Simulation summary

| formula | space group | method | lowest optical phonon frequency at Γ (imaginary shown as negative) [cm-1] |
|---|---|---|---|
| Ag5Rh | No. 123 | r2SCAN | 53.23 |